First-principles data

1. CuScSnS$_4$ [Imma, No. 74], at 600 kelvin: r2SCAN 100 × F$_{cubic}$/F$_{harmonic}$ at classical thermal displacements 28, percentage contribution of four-phonon processes to the scattering of heat-carrying phonons 16, percentage contribution of tunneling to thermal conductivity 14
2. K$_2$VO$_2$(PO$_4$) [P2$_1$/c, No. 14]: r2SCAN 1D u$_{rms}$(K) at 298 K 0.165 Å, 1D u$_{rms}$(V) at 298 K 0.119 Å, 1D u$_{rms}$(P) at 298 K 0.115 Å, 1D u$_{rms}$(O) at 298 K 0.149 Å
3. In$_2$GeS$_4$ [C2/m, No. 12]: r²SCAN+SOC (remark: The undoped crystal's own electrons and holes change the coefficient by 10 μV/K or more up to 10¹⁹ per cm³ at 900 K, and the second set's often at heavier doping and lower temperature too. Those values hang on the gap, and on giving electrons and holes the same relaxation time. r2SCAN usually makes a gap too narrow. HSE06 gives these bands a gap of 1.15 eV) thermopower S (undoped, T = 600 K) -106 μV K⁻¹, thermopower S (undoped, T = 900 K) -68 μV K⁻¹
4. NiB4O7 [Cmcm]: r²SCAN+U phonon free energy at 50 K 123 meV atom⁻¹, phonon free energy at 100 K 123 meV atom⁻¹, phonon free energy at 200 K 120 meV atom⁻¹, phonon free energy at 298 K 114 meV atom⁻¹, phonon free energy at 600 K 69 meV atom⁻¹, phonon free energy at 1000 K -37 meV atom⁻¹